Computed values

compound & space group & theory & energy separation ΔE to the next valence band [eV] \\
\hline
triclinic TiTaSbO$_6$ & No. 2 & r²SCAN & 0.30 \\
monoclinic C$_{20}$S$_2$F$_{14}$ & No. 12 & r2SCAN+rVV10 & 0.51 \\
orthorhombic RbKZnPb & No. 38 & r²SCAN & 0.50 \\
TlSb(SO4)2 & P-3 & r²SCAN & 0.82 \\
monoclinic K$_{14}$In$_4$O$_{13}$ & No. 14 & r²SCAN & 0.00 \\
monoclinic Bi$_2$MgSnO$_6$ & No. 14 & r²SCAN & 0.00 \\
Bi2TaO5F & Pca21 & r²SCAN & 0.01 \\
triclinic C$_{15}$H$_{10}$BBrF$_2$N$_2$ & No. 2 & r2SCAN+rVV10 & 0.03 \\
monoclinic Ca(NH$_2$SO$_3$)$_2$·4H$_2$O & No. 15 & r2SCAN+rVV10 & 0.00 \\
cubic Cs$_6$CdBr$_8$ & No. 225 & r2SCAN+rVV10 & 0.00 \\
monoclinic C$_{10}$H$_{13}$N$_5$O$_4$ & No. 4 & r2SCAN+rVV10 & 0.00 \\
triclinic Na$_7$Al(CO$_3$)$_2$(HCO$_3$)$_2$F$_4$ & No. 2 & r²SCAN & 0.00 \\
triclinic C$_{12}$H$_{24}$MgO$_2$ & No. 2 & r2SCAN+rVV10 & 0.32 \\
K2PtIn2O6 & C2/m & r²SCAN & 0.05 \\
trigonal CsLiHfF$_6$ & No. 163 & r²SCAN & 0.02 \\
BP & R-3m & r²SCAN & 0.25 \\